DFT results

compound & symmetry & case & experiment & theory & result \\
\hline
tetragonal LaMnFeP$_2$ & I-4m2, tetragonal & - & - & DFT-r2SCAN & theoretical density 5.93 g cm⁻³; energy relative to the most stable decomposition products 88 meV per atom; cohesive energy 4.68 eV per atom; density of states at the Fermi level 0.38 per eV per atom \\
tetragonal CsLi$_2$BP$_2$ & I4/mmm, tetragonal & - & - & r2SCAN+rVV10 & theoretical density 2.77 g cm⁻³; energy relative to the most stable decomposition products 60 meV per atom; cohesive energy 3.50 eV per atom \\
La2NiCoO6 & P21/c & - & - & r2SCAN+U & theoretical density 7.11 g cm⁻³; energy relative to the most stable decomposition products -12 meV per atom \\
rhombohedral Ca$_3$YSb$_3$ & R3c, rhombohedral & - & - & r2SCAN+rVV10 & theoretical density 4.63 g cm⁻³; energy relative to the most stable decomposition products -29 meV per atom; cohesive energy 4.07 eV per atom \\
rhombohedral Sr$_4$Ni$_2$V$_2$O$_{11}$ & R-3m, rhombohedral & - & - & r2SCAN+U & theoretical density 4.92 g cm⁻³; energy relative to the most stable decomposition products 53 meV per atom \\
tetragonal Lu$_2$PdN$_2$ & P4/nmm, tetragonal & - & - & DFT-r2SCAN & theoretical density 11.60 g cm⁻³; cohesive energy 6.02 eV per atom; density of states at the Fermi level 0.19 per eV per atom \\
K2Ba5Sb4 & P-42m & - & - & DFT-r2SCAN & theoretical density 3.73 g cm⁻³; cohesive energy 3.03 eV per atom \\
cubic Sm$_3$CBi & Pm-3m, cubic & - & - & DFT-r2SCAN & theoretical density 8.74 g cm⁻³; energy relative to the most stable decomposition products 57 meV per atom; density of states at the Fermi level 0.57 per eV per atom \\
trigonal LiRh$_8$ & P-3m1, trigonal & no spin & - & DFT-r2SCAN & theoretical density 11.20 g cm⁻³; cohesive energy 5.00 eV per atom; density of states at the Fermi level 1.115 per eV per atom \\
orthorhombic K$_2$SnBi & Pbcm, orthorhombic & - & - & DFT-r2SCAN & theoretical density 4.51 g cm⁻³; energy relative to the most stable decomposition products -15 meV per atom; cohesive energy 2.26 eV per atom; density of states at the Fermi level 0.18 per eV per atom \\
monoclinic TcAl$_4$ & Cm, monoclinic & - & TcAl4 (phase not stated): density 4.723 g/cm³ (X-ray) & DFT-r2SCAN & theoretical density 4.52 g cm⁻³; energy relative to the most stable decomposition products -10 meV per atom; cohesive energy 4.53 eV per atom; density of states at the Fermi level 0.36 per eV per atom \\
tetragonal CoPd & I4$_1$/amd, tetragonal & - & - & DFT-r2SCAN & theoretical density 10.42 g cm⁻³; energy relative to the most stable decomposition products 75 meV per atom; cohesive energy 4.36 eV per atom; density of states at the Fermi level 0.71 per eV per atom \\
tetragonal Nb$_2$FeB$_2$ & P4/mbm, tetragonal & no spin & - & DFT-r2SCAN & theoretical density 7.87 g cm⁻³; cohesive energy 6.51 eV per atom; density of states at the Fermi level 0.47 per eV per atom \\
orthorhombic Mn$_3$Os & Immm, orthorhombic & - & - & DFT-r2SCAN & theoretical density 10.70 g cm⁻³; cohesive energy 4.53 eV per atom; density of states at the Fermi level 0.52 per eV per atom \\
rhombohedral PtGeF$_6$ & R-3, rhombohedral & - & - & DFT-r2SCAN & theoretical density 6.23 g cm⁻³; energy relative to the most stable decomposition products 50 meV per atom; cohesive energy 3.83 eV per atom \\
NiAs-type MnSe & P63/mmc & - & MnSe (Fm-3m): density 5.55 g/cm³ (288 K), cohesive energy 680 kJ/mol (heats of formation) & r2SCAN+rVV10 & theoretical density 5.72 g cm⁻³; energy relative to the most stable decomposition products -158 meV per atom; cohesive energy 4.01 eV per atom \\
triclinic CrRuF$_7$ & P-1, triclinic & - & - & r2SCAN+U & theoretical density 4.26 g cm⁻³; energy relative to the most stable decomposition products 51 meV per atom \\
monoclinic AgAsO$_3$ & C2/m, monoclinic & - & - & DFT-r2SCAN & theoretical density 6.04 g cm⁻³; cohesive energy 3.81 eV per atom \\
monoclinic Cu$_3$ScS$_3$ & C2/m, monoclinic & - & - & DFT-r2SCAN & theoretical density 4.59 g cm⁻³; energy relative to the most stable decomposition products 42 meV per atom; cohesive energy 4.42 eV per atom \\
trigonal TlPd$_2$S$_3$ & P-3m1, trigonal & - & - & DFT-PBE & theoretical density 6.26 g cm⁻³; energy relative to the most stable decomposition products -10 meV per atom; cohesive energy 3.48 eV per atom \\
orthorhombic Cr$_2$S$_2$Br & Pnma, orthorhombic & - & - & DFT-r2SCAN & theoretical density 4.10 g cm⁻³; cohesive energy 3.80 eV per atom; density of states at the Fermi level 0.104 per eV per atom \\
orthorhombic HBO$_2$ & Pna2$_1$, orthorhombic & - & HBO2 (cubic, P-43n): density 2.487 g/cm³ (single crystal) & DFT-r2SCAN & theoretical density 2.67 g cm⁻³; energy relative to the most stable decomposition products 68 meV per atom; cohesive energy 5.49 eV per atom \\
cubic Y$_3$NF$_6$ & Fd-3m, cubic & - & - & DFT-r2SCAN & theoretical density 4.84 g cm⁻³; energy relative to the most stable decomposition products 128 meV per atom; cohesive energy 6.10 eV per atom \\
trigonal KPd$_3$Te$_3$ & P31m, trigonal & - & - & r2SCAN+rVV10 & theoretical density 6.46 g cm⁻³; cohesive energy 3.58 eV per atom; density of states at the Fermi level 0.37 per eV per atom \\
RbAlF4 & I4/mcm & - & - & r2SCAN+rVV10 & theoretical density 3.73 g cm⁻³; energy relative to the most stable decomposition products 11 meV per atom; cohesive energy 5.04 eV per atom \\
NiCrF6 & R-3 & - & - & r2SCAN+U & theoretical density 4.00 g cm⁻³; energy relative to the most stable decomposition products -31 meV per atom \\
orthorhombic PtUN$_2$Br$_2$ & Pmma, orthorhombic & - & - & r2SCAN+rVV10 & theoretical density 8.79 g cm⁻³; energy relative to the most stable decomposition products 444 meV per atom; cohesive energy 4.75 eV per atom; density of states at the Fermi level 0.08 per eV per atom \\
trigonal BiTeI & P3m1, trigonal & - & density 6.91 g/cm³ (experimental density) & vdW-DF-cx & theoretical density 6.88 g cm⁻³; energy relative to the most stable decomposition products -30 meV per atom \\
KCuCd3S4 & Cm & - & - & DFT-r2SCAN & theoretical density 4.33 g cm⁻³; cohesive energy 3.00 eV per atom \\
orthorhombic CsHgI$_3$ & Pnma, orthorhombic & - & - & r2SCAN+rVV10 & theoretical density 5.55 g cm⁻³; energy relative to the most stable decomposition products 11 meV per atom; cohesive energy 2.10 eV per atom \\
Pt2TeCl4 & Pm & - & - & rev-vdW-DF2 & theoretical density 6.20 g cm⁻³; energy relative to the most stable decomposition products 88 meV per atom \\
orthorhombic ThSCl & Pmmn, orthorhombic & - & - & DFT-r2SCAN & theoretical density 5.60 g cm⁻³; energy relative to the most stable decomposition products 139 meV per atom; cohesive energy 5.58 eV per atom; density of states at the Fermi level 0.56 per eV per atom \\